{"formula": "InGaZnO4 in a low-density amorphous state at 5.24 g/cm³", "case": "O atom (bonded to 2 In and 2 Zn; 3.39 Å from the defect) at an O vacancy holding one H (charge -1; as H on metal; the missing O was bonded to 1 In, 2 Ga and 1 Zn; nearest metals Zn at 1.6 Å, In at 2.0 Å, Ga at 2.3 Å, In at 3.2 Å and Ga at 3.4 Å)", "xc": "LAK on r2SCAN geometries", "remark": "such values missed their lab check; a learned potential made the glass; it may ionize in a larger cell; metals trap two of the electrons, and in HSE06 such forms are almost never as stable as charge +1", "oxygen-17 quadrupolar coupling C_Q [MHz]": 3.53}